Q: What does r²SCAN give for the (110) surface of Mn2NbHf [P4/mmm] (4.3 Å thick film) (remark: doubtful)?
A: The surface energy is 1.86 J/m2.

Q: What does HSE give for a neutral Ga vacancy (site 1 of 3) in Ga3Al5P2As6 [R3m] (48-atom cell, from the pure elements) (remark: doubtful: it includes the strain energy of another functional's geometry)?
A: The formation energy is 4.37 eV.

Q: What does GGA-PBEsol give for a neutral palladium antisite on the gallium site in Ga2PdY3Mg3 [P31m] (27-atom simulation cell, with respect to the elemental phases)?
A: The formation energy is 0.01 eV.

Q: What does HSE give for the (100) surface of K2HgGeSe4 [I-42m] (11.9 Å film)?
A: The calculated smallest direct gap is 2.668 eV.